Calculated properties

At the HSE level, germanium incorporated on the aluminum sublattice in wurtzite AlN (ground-state structure at each charge state q) (remark: not checked against measurements) shows a lowest eigenvalue of the elastic dipole tensor in charge state +1, with the Fermi level at the VBM (positive for lattice expansion) of -3.1 eV, a middle of the three eigenvalues of the elastic dipole P, charge state q = +1, Fermi level pinned at the VBM, P > 0 for expansion of -3.1 eV and a largest principal value of the elastic dipole tensor in charge state +1 with the Fermi level at the VBM (positive for lattice expansion) of 7.1 eV. At the DD-r2SCAN level, interstitial O next to interstitial O in monoclinic ZrO2 (P21/c) (in its lowest form at each charge) (remark: not checked against measurements) shows a double donor level (+/2+) above Ev of 1.46 eV, a ∂(ε(+2/+1) − E_VBM)/∂P of 8 meV/GPa and a pressure coefficient of the energy separation from the (+2/+1) level up to the CBM of -6 meV/GPa. At the LDA level, rutile TiO2 with 2 Y for Ti and 1 O vacancy in 8 formula units (lowest arrangement found, (101) film clamped to the lattice of MoO2, space group P1, the ideal rutile cell's axes, single domain at 0 K and fixed strain) (remark: the same calculation in r2SCAN+rVV10 missed its lab check; undoped rutile TiO2 comes out much too soft) shows a lowest principal static dielectric constant of 13.9, an intermediate principal static relative permittivity of 38.6 and an ε_static (largest eigenvalue) of 42.8. According to CCSD(T)//ωB97X-D3(BJ), the GeHCl⁻ + F dissociation channel of electron attachment to an isolated GeHFCl molecule (remark: not checked against measurements) has an Eth (thermochemical, 0 K) of 2.53 eV. At the r2SCAN+rVV10 level, the reaction SiHMe3 → SiMe3* + H* (dissociative adsorption) on Ru(0001) clean surface (1.01 nm² slab cell) (remark: not checked against measurements) shows an energy of the product relative to the separated reactants of -2.14 eV. At the rev-vdW-DF2 level, the reaction Mo((CH3)3CN)Cl* → MoCl* + (CH3)3CN* on Mo(110) (remark: this method puts whole depositions too far uphill) shows a surface reaction energy ΔE, each adsorbate in its own cell of -0.09 eV. According to r²SCAN, a vacancy on the oxygen sublattice next to nitrogen incorporated on the oxygen sublattice in rutile GeO2 (charge +1, atom: Ge with 4 O at 1.78 to 1.92 Å and 1 N at 1.79 Å, 1.8 Å from the defect) has a ground-state q_Bader(Ge) of 2.41 e and a Δq_Bader(Ge) relative to the pristine bulk of -0.17 e. At the HSE06 ΔSCF level, a Ga atom (bonded to 4 O at 1.82 to 1.95 Å; 2.5 Å from the defect's centre; 5.1 Å into the amorphous InGa3Zn2O8 from the interface) at an O vacancy (charge +2; 4.1 Å into the amorphous InGa3Zn2O8 from the interface) in a stack of a-HfO2-coated a-InGa3Zn2O8 (remark: atoms' shifts narrowly missed their lab check; one small model of the interface; includes a wider rearrangement of the stack; atoms move off their sites) shows a ΔBE(Ga 2p) vs. the interior mean of defect-free amorphous InGa3Zn2O8 of 0.86 eV. At the RPBE on r2SCAN geometries level, substitutional hafnium on an tantalum site in a-Ta2N (averaged over sites) (remark: not checked against measurements; a learned potential made the glass) shows a substitution energy relative to bulk Hf and bulk Ta of -0.48 eV. At the r²SCAN level, one added water molecule (whole or as two hydroxyls) in amorphous In-Zn oxide (In:Zn = 5:1) (charge 0, as two hydroxyls, with O bonded to In at 2.23 Å, In at 2.32 Å, In at 2.50 Å, and O bonded to In at 2.14 Å, In at 2.31 Å, In at 2.41 Å) (remark: a learned potential made the glass) shows an ω_max of the defect (harmonic, host fixed) of 3679 cm^-1 and an average partial charge of that oxygen from Bader analysis of -1.28 e. According to GGA-PBEsol, Te-substituted ZrO2 with the tetragonal P42/nmc structure and an Te cation fraction of 3.12% (fully relaxed, single Zr31TeO64 SQS) (remark: not checked against measurements) has a calculated VBM–CBM gap (counting any defect levels) of 3.1 eV. According to ωB97X-D3(BJ), gaseous Cu(nacnac)(NH3)⁻ (doublet, in loosely held pieces, anion of: ammine(N,N'-dimethyl-2,4-pentanediiminato)copper) (remark: the ion is at best metastable) has a minimum interatomic separation between Cu and N of 1.990 Å.